DFT results

Mg2Ni3In in P63/mmc by DFT-LDA => density of states within about 0.4 eV of the Fermi energy 0.678 states/eV per atom
Ni$_{3}$Co$_{3}$Mn$_{2}$ in P4mm by r2SCAN meta-GGA => density of states within about 0.4 eV of the Fermi energy 0.729 states/eV per atom, degree of spin polarisation around E$_{F}$ -48.44 %, maximum spin magnetic moment on a single atom 3.610 μB
AlAuHf in P-6m2, neutral Al antisite on the Au site, 36-atom supercell by r2SCAN meta-GGA => density of states within about 0.4 eV of the Fermi energy 0.437 states/eV per atom
Pt$_{5}$Rh$_{7}$ in C2/m by TASK => density of states within about 0.4 eV of the Fermi energy 1.448 states/eV per atom
rhombohedral Sb in R-3m, Ti substituting for Sb, 1 in 32 by DFT (PBEsol) => density of states within about 0.4 eV of the Fermi energy 0.450 states/eV per atom
Ni2PTe2 in P63/mmc, Pt substituting for Ni, 1 in 12 by r²SCAN+D3(BJ) => density of states within about 0.4 eV of the Fermi energy 0.515 states/eV per atom
Al$_{2}$IrO$_{6}$ in P4$_{2}$/mnm, neutral Al antisite on the Ir site, 36-atom supercell by DFT (PBEsol) => density of states within about 0.4 eV of the Fermi energy 0.423 states/eV per atom
AuRhHf$_{4}$ in P4/mmm, neutral Rh monovacancy, 24-atom supercell by HSE06 hybrid DFT => density of states within about 0.4 eV of the Fermi energy 0.446 states/eV per atom
Zn$_{5}$Ni$_{3}$La$_{2}$ in P-4m2, neutral native Ni interstitial, 30-atom supercell by HISS => density of states within about 0.4 eV of the Fermi energy 0.384 states/eV per atom
Cu$_{5}$Sc in F-43m, Lu on the Sc site, 1/4 substitution by HSE06 hybrid DFT => density of states within about 0.4 eV of the Fermi energy 0.420 states/eV per atom
SnTiMg$_{2}$ in P4/mmm, Cd on the Mg site, 1/16 substitution by r2SCAN meta-GGA => density of states within about 0.4 eV of the Fermi energy 0.582 states/eV per atom
Ag$_{3}$AsO$_{4}$ in P-43n, Se on the As site, 1/4 substitution by DFT (PBEsol) => density of states within about 0.4 eV of the Fermi energy 0.052 states/eV per atom
Cu$_{5}$Ge in Cmmm by DFT (PBEsol) => density of states within about 0.4 eV of the Fermi energy 0.322 states/eV per atom
Cu$_{3}$InO$_{2}$ in Ibam, neutral Cu monovacancy (site 1 of 2), 36-atom supercell by HSE06 hybrid DFT => density of states within about 0.4 eV of the Fermi energy 0.097 states/eV per atom
Hf3Zr3TiN7 in I4mm, C substituting for N (site 5 of 7), 14.3% C by DFT (PBEsol) => density of states within about 0.4 eV of the Fermi energy 0.321 states/eV per atom
MoCr$_{2}$WZr$_{2}$ in C2/m by DFT (PBEsol) => density of states within about 0.4 eV of the Fermi energy 0.723 states/eV per atom, excess enthalpy over a mechanical mixture of R-3m Zr$_{2}$WMo$_{3}$ and R-3m Zr$_{2}$WCr$_{3}$ 9.193 meV per atom
Pt$_{3}$B in P222$_{1}$ by HSE03 => density of states within about 0.4 eV of the Fermi energy 0.368 states/eV per atom
MgSr$_{3}$P in Pm-3m by AM05 => density of states within about 0.4 eV of the Fermi energy 0.894 states/eV per atom
AgNi$_{6}$S$_{8}$ in R-3 by SOGGA => density of states within about 0.4 eV of the Fermi energy 0.584 states/eV per atom
Cr$_{3}$Hf$_{4}$C$_{2}$N$_{5}$ in R3m, S on the N site (site 1 of 5), S doping level: 20% by r²SCAN+rVV10 => density of states within about 0.4 eV of the Fermi energy 0.398 states/eV per atom, degree of spin polarisation around E$_{F}$ 31.33 %, net spin magnetisation per cell 7.702 μB, maximum spin magnetic moment on a single atom 2.594 μB
B2 AlCo in Pm-3m, Ni on the Al site, 1/16 substitution by DFT (PBEsol) => density of states within about 0.4 eV of the Fermi energy 0.539 states/eV per atom
PdNb$_{3}$ in Pm-3n, neutral Pd monovacancy, 32-atom supercell by r²SCAN+SOC => density of states within about 0.4 eV of the Fermi energy 1.046 states/eV per atom
Al$_{2}$Mo$_{2}$Ti in P4/mbm, neutral Ti monovacancy, 30-atom supercell by HSE06 hybrid DFT => density of states within about 0.4 eV of the Fermi energy 0.349 states/eV per atom
bcc Na by DFT-LDA (remark: doubtful) => density of states within about 0.4 eV of the Fermi energy 0.518 states/eV per atom